DFT results

Compound	Symmetry	System	Theory	Result
cubic NaPtIn2	Fm-3m, #225	wavelength: 633, thickness: 10	DFT-PBE	yellowness b* 9; chroma C* 11; share of sunlight that a flat surface absorbs 31 %; share of daylight that a film 10 nm thick passes 22 %; width of the hyperbolic range of photon energy 0.00 eV
trigonal ScZrPt2	P-3m1, #164	wavelength: 633, thickness: 10	DFT-PBEsol	yellowness b* 25; chroma C* 25; share of sunlight that a flat surface absorbs 39 %; transmittance of daylight through a film 10 nm thick 39 %; width of the hyperbolic range of photon energy 0.00 eV; contrast of the reflectance between polarisations at 633 nm 6 points
rhombohedral Li2BC	R3m, #160	wavelength: 633, thickness: 10	DFT-PBE	yellowness b* 58; chroma C* 58; share of sunlight that a flat surface absorbs 41 %; share of daylight that a film 10 nm thick passes 96 %; width of the hyperbolic range of photon energy 1.22 eV
rhombohedral PdCu4Ga2	R-3m, #166	wavelength: 800, thickness: 10	DFT-PBEsol	yellowness b* 9; chroma C* 13; share of sunlight that a flat surface absorbs 26 %; transmittance of daylight through a film 10 nm thick 46 %; width of the hyperbolic range of photon energy 0.00 eV; contrast of the reflectance between polarisations at 800 nm 13 points
monoclinic RhIrO4	P2_1/c, #14	wavelength: 633, thickness: 200	DFT-PBEsol	yellowness b* -9; chroma C* 9; share of sunlight that a flat surface absorbs 61 %; transmittance of daylight through a film 200 nm thick 1 %; width of the hyperbolic range of photon energy 0.00 eV; contrast of the reflectance between polarisations at 633 nm 6 points
K2Ba2Pt	P-3m1	wavelength: 633, thickness: 10	DFT-r2SCAN	yellowness b* 26; chroma C* 26; share of sunlight that a flat surface absorbs 47 %; share of daylight that a film 10 nm thick passes 73 %; width of the hyperbolic range of photon energy 0.00 eV
ThPtP	I41md	wavelength: 633, thickness: 10	DFT-PBEsol	yellowness b* 1; chroma C* 2; share of sunlight that a flat surface absorbs 52 %; transmittance of daylight through a film 10 nm thick 27 %; width of the hyperbolic range of photon energy 0.00 eV; contrast of the reflectance between polarisations at 633 nm 7 points
trigonal Hf4CN2S2	P-3m1, #164	wavelength: 633, thickness: 10	DFT-PBEsol	yellowness b* 11; chroma C* 14; share of sunlight that a flat surface absorbs 47 %; transmittance of daylight through a film 10 nm thick 56 %; width of the hyperbolic range of photon energy 0.60 eV; contrast of the reflectance between polarisations at 633 nm 23 points